Computed values

Q: What does r2SCANh give for AlZnON (space group I2₁2₁2₁)?
A: The calculated band gap E_g is 3.13 eV.

Q: What does DFT (r2SCAN) give for sillimanite (Al₂SiO₅)?
A: The κ_L along a at room temperature (BTE, r2SCAN) is 14.29 W/(m K), the component of the lattice thermal conductivity tensor along b at room temperature (DFT-r2SCAN, BTE) is 29.77 W/(m K), the κ_L,c(300 K) from DFT (r2SCAN) + phonon BTE is 13.64 W/(m K), the r2SCAN BTE mean free path Λ_50 at 50% thermal conductivity accumulation at room temperature is 57.7 nm, the κ_L (avg., isotopically pure, 300 K, r2SCAN-BTE) is 19.43 W/(m K) and the four-phonon contribution to the total scattering rate of heat-carrying phonons at room temperature (BTE, r2SCAN) is 7.7 %.
In experiments on it, the thermal conductivity is 9.09 W/(m K) (sillimanite, polycrystal, 298 K).

Task: estimate the r2SCAN+rVV10 result for In₁₁YN₁₂ (space group Cm).
Answer: bulk modulus K 141 GPa

Task: estimate the hybrid DFT (HSE06) result for BaB₂O₄ (space group R3c).
Answer: calculated band gap E_g 6.54 eV
Measurements on BaB2O4 (R3c) find a band gap of 6.43 eV (β, single crystal, 298 K, direct).

Task: estimate the DFT (r2SCAN) result for MAX-phase V₂GeC (wavelength: 1000, thickness: 10).
Answer: lowest principal plasma energy 4.06 eV, intermediate-to-maximum principal plasma frequency ratio 1, reflectivity at 1000 nm 69 %, plasmonic FOM (−Re ε/Im ε) at 1000 nm 0.30, lightness in CIE L*a*b* colour space 76 and CIE a* 5

Task: estimate the r2SCAN+rVV10 result for the AlPtSc (130) surface (space group Cmcm).
Answer: work function Φ 4.10 eV

Q: What does Boltzmann equation in PET-MAD, on a structure that the potential relaxed and DFT didn't give for HfPbO₄ (space group Cmmm) (temperature: 300)?
A: The average κ_L at room temperature (MLIP, BTE) is 19.43 W/(m K), the largest eigenvalue of the κ_l tensor at room temperature (MLIP + BTE) is 25.15 W/(m K), the smallest principal value of the MLIP-based BTE lattice thermal conductivity tensor at room temperature is 15.16 W/(m K), the ratio of maximum to minimum directional lattice thermal conductivity at room temperature from the Boltzmann transport equation with a machine learning interatomic potential is 1.66, the mean phonon thermal conductivity κ_ph at room temperature for isotopically pure material (Boltzmann transport, machine-learned force field) is 19.51 W/(m K) and the average phonon linewidth as a percentage of frequency at room temperature from a BTE calculation with a machine learning potential (MLP) is 1.52 %.

Q: What does r2SCAN+D4 give for Ge₃Si₂As (space group R-3m)?
A: The shear modulus is 40 GPa and the Young modulus is 95 GPa.